CdMg2TeSe2 (Cmc2_1), (110) face by r²SCAN+rVV10 -> surface energy 0.47 J/m2
ordered Mn5Ge1.5Si1.5 (P-62m), (10-10) face by r2SCAN -> surface energy 1.63 J/m2
ErPm3 (P6_3/mmc), (0001) face by r2SCAN -> surface energy 1.00 J/m2
PdSiS3 (C2/m), (401) surface by r2SCAN -> surface energy 0.04 J/m2